Calculated properties

We ran r2SCAN on the (010) surface plane of monoclinic Ti2CoCu in P21/m, no. 11 (7.5 Å thick) (remark: doubtful: it includes the strain energy of another functional's geometry) and found that its surface energy is 2.2 J/m2.

When the (001) surface plane of orthorhombic Nb2MoSi6 in C222, no. 21 (6.5 Å thick) is calculated with PBEsol, the surface energy is 2.4 J/m2.

When the (001) surface plane of cubic MgAl in Fd-3m, no. 227 (4.2 Å thick) is calculated with AM05, the surface energy is 1.0 J/m2.

We ran PBE on the (110) surface plane of tetragonal zirconium silicate in I41/amd, no. 141 (9.3 Å thick) (remark: doubtful: it includes the strain energy of another functional's geometry) and found that its surface energy is 1.0 J/m2.

We ran MACE-MPA-0 (machine-learned potential) on the (110) surface plane of tetragonal CoAg2Cu in P4mm, no. 99 (7.7 Å thick) and found that its surface energy is 1.0 J/m2.

We ran LDA on the (010) surface plane of orthorhombic Ga3P2As in Imm2, no. 44 (5.8 Å thick) and found that its surface energy is 1.0 J/m2.

When the (100) surface plane of orthorhombic VIrO4 in Cmmm, no. 65 (6.3 Å thick) is calculated with PET-OMAD-S (machine-learned potential), the surface energy is 1.0 J/m2.

We ran CHGNet 0.3.0 (machine-learned potential) on the (11-20) surface of PbSb2O6 in P-31m (5.4 Å film) and found that its surface energy is 0.7 J/m2.

When the (100) surface of In2SeS in Pmn21 (4.0 Å film) is calculated with MACE-MPA-0+D3(BJ) (machine-learned potential), the surface energy is 0.3 J/m2.

We ran PBEsol on the (001) surface plane of ramsdellite manganese dioxide (9.2 Å thick) (remark: not the ground state) and found that its surface energy is 0.7 J/m2.

When the (100) surface plane of β-gallium oxide (17.9 Å thick) is calculated with revPBE+D3(BJ) (remark: doubtful: it includes the strain energy of another functional's geometry), the surface energy is 0.8 J/m2.

When the (10-10) surface plane of trigonal HfW5N6 in P-31m, no. 162 (13.0 Å thick) is calculated with PBE, the surface energy is 2.3 J/m2.

We ran PBEsol on the (010) surface of Si2N2O in Cmc21 (11.0 Å film) and found that its surface energy is 2.2 J/m2.

We ran PBE on the (10-10) surface plane of rhombohedral MgNiO2 in R-3m, no. 166 (3.5 Å thick) and found that its surface energy is 1.5 J/m2.

We ran PET-OMat-S (machine-learned potential) on the (100) surface plane of orthorhombic Ag3Sb in Pmmn, no. 59 (7.4 Å thick) and found that its surface energy is 0.5 J/m2.

We ran PBE on the (10-10) surface plane of trigonal MnNiTe2 in P-3m1, no. 164 (7.0 Å thick) and found that its surface energy is 0.3 J/m2.

When the (11-20) surface plane of rhombohedral InAlO3 in R3c, no. 161 (5.2 Å thick) is calculated with PET-OMat-S (machine-learned potential), the surface energy is 1.1 J/m2.

We ran LDA on the (100) surface plane of tetragonal Zr3Ga2 in P4/mbm, no. 127 (3.6 Å thick) (remark: doubtful: it includes the strain energy of another functional's geometry) and found that its surface energy is 2.3 J/m2.

When the (10-10) surface of GaAl in R-3m (8.3 Å film) is calculated with PBEsol, the surface energy is 0.8 J/m2.

We ran PBE on the (100) surface plane of orthorhombic Ni2AlAs in Pmn21, no. 31 (7.0 Å thick) and found that its surface energy is 1.4 J/m2.

We ran PBEsol on the (100) surface of O'3-NaNiO2 in C2/m (5.0 Å film) and found that its surface energy is 0.8 J/m2.

We ran BLYP+D3 on the (11-20) surface plane of trigonal ordered ZnS0.5Se0.5 in P3m1, no. 156 (3.8 Å thick) (remark: doubtful: it includes the strain energy of another functional's geometry) and found that its surface energy is 0.7 J/m2.

When the (100) surface of WGeSi in Cmcm (9.2 Å film) is calculated with PBEsol, the surface energy is 2.2 J/m2.

We ran PET-OMat-S (machine-learned potential) on the (101) surface plane of tetragonal Mo2Co in I4/mcm, no. 140 (3.7 Å thick) and found that its surface energy is 2.8 J/m2.

We ran PBE on the (100) surface plane of orthorhombic CoCuAl2 in Pmn21, no. 31 (6.2 Å thick) (remark: doubtful: it includes the strain energy of another functional's geometry) and found that its surface energy is 1.4 J/m2.

When the (110) surface of CuAl7 in Pmmm (9.1 Å film) is calculated with EAM (force field), the surface energy is 1.0 J/m2.

We ran PBE+D4 on the (010) surface plane of monoclinic CuGaAsCl in Cc, no. 9 (7.9 Å thick) (remark: doubtful: it includes the strain energy of another functional's geometry) and found that its surface energy is 0.4 J/m2.

We ran PBE+D3 on the (100) surface of Si2CN4 in Aea2 (8.3 Å film) (remark: doubtful: it includes the strain energy of another functional's geometry) and found that its surface energy is 1.3 J/m2.

We ran PBEsol on the (001) surface plane of rock-salt gadolinium nitride (12.2 Å thick) (remark: doubtful: it includes the strain energy of another functional's geometry) and found that its surface energy is 1.0 J/m2.

We ran PET-OMat-S (machine-learned potential) on the (110) surface plane of CaF2-type cobalt disilicide (15.0 Å thick) and found that its surface energy is 1.6 J/m2.

We ran r2SCAN on the (010) surface plane of orthorhombic AuCuSn2 in Imm2, no. 44 (10.5 Å thick) (remark: doubtful: it includes the strain energy of another functional's geometry) and found that its surface energy is 1.1 J/m2.

We ran PET-OMat-S (machine-learned potential) on the (100) surface plane of tetragonal sodium zinc antimonide in P4/nmm, no. 129 (8.8 Å thick) and found that its surface energy is 0.3 J/m2.